First-principles data

crystal; case; functional; remark; Ga 1s XPS binding energy shift (initial-state approximation) referenced to the mean of all Ga sites in the defect-free film [eV]; initial-state Ga 1s core-level binding energy shift relative to the same atom in the defect-free structure [eV]
a-InGaZnO4 model prepared by cooling at 270 K/ps; "Ga atom (bonded to 5 O; 3.90 Å from the defect) at interstitial H (charge +1; as a hydroxyl; nearest metals Zn at 2.2 Å, Ga at 2.4 Å, Zn at 2.6 Å, Zn at 2.7 Å and In at 2.7 Å)"; r²SCAN; "not checked against measurements; a learned potential made the glass; without the cell's charged background, about 0.2 eV higher per unit of positive charge; with the core hole its sign may differ"; 0.32; -0.06